Simulation summary

Formula, Symmetry, System, Theory, Remark, Result
4H-SiC, P63mc, "Al on Si's site next to Cl on C's site, 4H polytype, charge -1, spin 1/2, on the hexagonal site of C and the quasi-cubic site of Si, about C1 symmetry, nucleus: Si with 4 C at 1.88 to 1.90 Å and 1 Si at 2.63 Å, 2.63 Å from the atom with the most spin", PBEsol on HSE06 geometries, the isotropic part lacks core polarization, isotropic ²⁹Si hyperfine coupling a -16.7 MHz; axial ²⁹Si hyperfine coupling b (A∥ = a + 2b) -1.46 MHz
monoclinic HfO2(010) between W(110) electrodes with 5.6 more O per nm², -, O atom (bonded to 1 W at 1.99 Å and 2 Hf at 2.09 to 2.14 Å; 2.2 Å from the defect's centre; 2.1 Å into the monoclinic HfO2(010) from the electrode's outer plane) at an O vacancy (1.8 Å into the monoclinic HfO2(010) from the electrode's outer plane) in a stack, DFT-r2SCAN, one small model of the interface, Bader charge of O (ground state) -1.30 e; gain of electrons on the atom with a core hole (in the bands within about 1 eV of the Fermi level) -0.03
clean m-ZrO2(001), -, "surface Zr atom (bonded to 5 O, and to O of the adsorbate; 1.2 Å below the adsorbate-free surface's top heavy atom; one of 2 alike) beside reacted MoO2Cl2 (split into ClMoO2 (on O and Zr) and Cl (on Zr)), coverage 0.93 × 10¹⁴ cm⁻²", HSE06 ΔSCF on r2SCAN+rVV10 geometries, "its lab check passed, but had no case like this; the surface is metastable, as it has a lower form; its calibration, in a metal, may not carry over; other products may be lower; less sure for a transition metal in a compound", "core-level Zr 3d5/2 binding energy (from the vacuum level of the adsorbate-free surface, calibrated to one measured line) 187.31 eV"
C interstitial transport along the (101) twin in C54-structured TiSi2, -, with a the shortest axis and c the longest, DFT-r2SCAN, not checked against measurements, "migration barrier (along [010]) 2.24 eV; migration barrier (along [-101]) 2.14 eV; migration barrier in the easiest direction minus the bulk's 1.17 eV; migration barrier in the easiest direction minus the bulk's, plus the segregation energy 0.12 eV"
the reaction CH3NCH* → CH3N* + CH* on Al-terminated NiAl(100), -, -, rev-vdW-DF2, not checked against measurements, reaction energy (each species adsorbed separately) 0.00 eV
hafnon (hafnium orthosilicate), -, "vanadium-for-Hf substitution, net spin moment: 0 μB for charge +1, 1 μB for charge 0", DD-r2SCAN, -, transition level above valence band (+1/0) 1.40 eV; transition level below conduction band (+1/0) 7.18 eV
the reaction Rh(acac)(CO)* → Rh(acac)* + CO* on Rh(100), -, acac: acetylacetonate, rev-vdW-DF2, -, Rh-C distance in the transition state (breaking bond) 2.83 Å; magnitude of the transition state's imaginary frequency (rigid slab) 105 cm-1; net Bader charge on the adsorbate in the transition state -0.75 e; zero-point correction to the forward barrier -0.02 eV
SiH(NMe2)3 adsorbed on amorphous HfO2 with 6.7 F per nm², -, associative (non-dissociative) adsorption at 0.84 nm⁻², ωB97M-V//r2SCAN+rVV10, "not checked against measurements; one small patch, and a learned potential made the glass; the surface is metastable, as it has a lower form", adsorption energy (negative if bound) -2.24 eV
non-crystalline In–Ga–Zn oxide with [In]:[Ga]:[Zn] = 3:1:1, -, "In atom (bonded to 6 O; 2.57 Å from the defect) at interstitial H (charge +1; as a hydroxyl; nearest metals In at 2.6 Å, In at 2.6 Å, In at 2.6 Å, Ga at 2.7 Å and In at 2.8 Å)", DFT-r2SCAN, "not checked against measurements; a learned potential made the glass; includes a lasting rearrangement of the glass; without the cell's charged background, about 0.2 eV higher per unit of positive charge; with the core hole its sign may differ", initial-state In 1s binding-energy shift (relative to its element's mean in the defect-free film) -0.12 eV; initial-state In 1s binding-energy shift (relative to the same atom without the defect) 0.11 eV
diffusive transport of tin in the bulk of iridium, -, -, DFT-r2SCAN, this method missed its lab check, migration barrier of the pair of substitutional Sn and a vacancy on Ir sites 2.67 eV
pristine Ta(110), -, "surface Ta atom (bonded to 10 Ta, and to Al of the adsorbate; level with the adsorbate-free surface's top heavy atom) beside the adsorbed product of the step AlCl3 → AlCl2* + Cl*, coverage 0.81 × 10¹⁴ cm⁻²", r2SCAN on r2SCAN+rVV10 geometries, the product may have lower forms, "Bader charge of Ta (ground state) -0.18 e; Bader charge of Ta (with the core hole, counting its charge) -0.99 e"
solid LaCl3, P63/m, etch reaction LaCl3(s) + HNMe2(g) → LaCl2(NMe2)(g) + HCl(g), rev-vdW-DF2//r2SCAN+rVV10, only r2SCAN+rVV10 has a lab check's verdict, overall reaction energy per atom removed 4.35 eV
GaF3(01-12) at its fivefold site, -, "ligand transfer F* + SOCl2 → Cl* + SOFCl, which hands Cl to a top Ga atom (originally bonded to 5 F), 2.01 nm² supercell", transition-state theory on RPBE//r2SCAN+rVV10, r2SCAN+rVV10 missed its lab check on barriers; the barrier may be largely the molecule's release from another site, "log10 of the rate of crossing the barrier in s⁻¹ (from the gas at 1 Torr, per free site, 150 °C) -9.9; log10 of the rate of crossing the barrier in s⁻¹ (from the gas at 1 Torr, per free site, 250 °C) -8.1; log10 of the rate of crossing the barrier in s⁻¹ (from the gas at 1 Torr, per free site, 350 °C) -6.8"
amorphous InGaO_x (In/Ga = 1/1), -, "13 O atoms (those within 4 Å of the defect) at an O vacancy holding one H (charge -1; as H on metal; the missing O was bonded to 1 In and 2 Ga; nearest metals Ga at 1.7 Å, In at 2.0 Å, Ga at 3.0 Å, Ga at 3.5 Å and Ga at 3.5 Å)", DFT-r2SCAN, "not checked against measurements; a learned potential made the glass; it may ionize in a larger cell; metals trap two of the electrons, and in HSE06 such forms are almost never as stable as charge +1; includes a lasting rearrangement of the glass; without the cell's charged background, about 0.2 eV higher per unit of positive charge", mean initial-state O 1s binding-energy shift (relative to the same atoms without the defect) 0.14 eV
reaction Al(CH3)2BrCl* → Al(CH3)2Cl* + Br* on Al-terminated D023-ZrAl3(110), -, -, harmonic transition-state theory on RPBE//rev-vdW-DF2, DFT didn't follow the whole path, "log10 of the forward rate constant in s⁻¹ (200 °C) 7.4; log10 of the forward rate constant in s⁻¹ (300 °C) 8.3; log10 of the forward rate constant in s⁻¹ (400 °C) 9.0; log10 of the backward rate constant in s⁻¹ (300 °C, per site at unit coverages) 6.7"
Al3InP4, P-43m, "B-for-P substitution, chemically ordered alloy", DD-RSH-CAM, -, zero phonon line (hole capture at charge -2) 1.28 eV; relaxation energy (hole capture at charge -2) 0.28 eV; mean phonon energy (hole capture at charge -2) 44 meV; lower bound on the Huang Rhys factor (hole capture at charge -2) 6.3; classical barrier to nonradiative capture (hole capture at charge -2) 0.91 eV; emission peak if radiative (hole capture at charge -2) 1.01 eV
amorphous SiO2 with 4.1 F per nm², -, "etch step (*O)SiF3 + CF2(g) → SiF3-CF2-*O (CF2 inserting into the Si-O back bond; once the site has reacted with 2 HF), at a site with one Si that starts bonded to F at 1.56, F at 1.57, F at 1.57 and O at 1.60 Å, whose 1.60 Å bond breaks, 1.45 nm² cell", HSE06-D3(BJ)//r2SCAN+rVV10 with a ωB97M-V cluster correction, "r2SCAN+rVV10 missed its lab check on barriers; one patch of a glass that a learned potential made; one site of one small amorphous model; the surface is metastable, as it has a lower form", activation barrier (from the adsorbed state) 1.13 eV; transition-state energy (relative to the separated reactants) 0.90 eV; reverse barrier 1.06 eV; overall barrier (largest rise from any state to a later one) 1.13 eV
adsorbate cyclo[CH2CH2CH2CH2CH2] on a CoSi2(110) slab with Co and Si both in the terminating layer, -, -, rev-vdW-DF2, this method missed its lab check, adsorption energy (negative if bound) -0.52 eV; formation energy (against CH4(g) and H2(g)) 2.94 eV
amorphous In-Ga-Zn oxide (In:Ga:Zn = 1:3:6), -, hydroxyl's O at interstitial H (charge -1; with two electrons trapped on metals), r2SCAN ΔSCF, a learned potential made the glass; some sites may ionize in a larger cell; some sites include a lasting rearrangement of the glass; most sites are probably less stable than at charge +1, scatter (1σ) of the core-level O 1s binding-energy shift (over 32 sites) 0.57 eV
the gas-phase protolysis TaHI4 + H2 → TaH2I3 + HI, -, -, ωB97X-D3(BJ), -, reaction entropy at 298 K and 1 bar 34.9 J/(mol K); zero-point contribution to the reaction enthalpy 5.0 kJ/mol
an O vacancy with added H and F near the interface of amorphous Al2O3 on amorphous SiO2, -, 1.2 Å into the amorphous Al2O3 from interface 1, DFT-HSE06, one site in one model; includes a wider rearrangement of the stack; this method missed its lab check, transition level above valence band of amorphous Al2O3 (+2/0) 2.59 eV
Re diffusion along the coincidence interface of Ru(0001) with Ti-terminated TiN(111), -, "commensurate 16:13 interface supercell, rotated 13.9°, TiN strained 0.3%/0.3%", RPBE, the same calculation in r2SCAN missed its lab check; an idealized interface, segregation energy from its most stable site in bulk Ru (negative if bound) -0.05 eV
hydrogenated amorphous silicon carbide (SiC:H) with 42% H (modelled as Si40C44H60), -, "reaction Si-C + CH3OH → Si-OCH3 + H-C of one molecule with one Si-C bond, at one 1.89 Å bond picked as typical, with the attacked Si bonded to 4 C, and the leaving C to 2 H and 2 Si at angles of 105°, 107° and 115° to the bond", r2SCAN+rVV10, "barely checked against measurements; the glass is a bond-switching model; probably about 0.2 eV too low, to judge by coupled cluster on molecules; the highest of 2 saddles; a higher saddle may lie on the way", transition-state energy (relative to the free gas and the empty glass) 3.28 eV; activation barrier (from the molecule's lowest state beside the bond) 3.19 eV
"monolayer MoS2, with one top S in 16 missing", -, "reaction TiCl4 → TiCl3* + Cl* (dissociative adsorption), 1.40 nm² supercell", r2SCAN+rVV10, the saddle may be that of another motion, Bader charge of the reacting Mo atom at the transition state 1.25 e; Bader charge of the reacting S atom at the transition state -0.80 e; Bader charge of the reacting Ti atom at the transition state 1.98 e; Bader charge of the reacting Cl atom at the transition state -0.60 e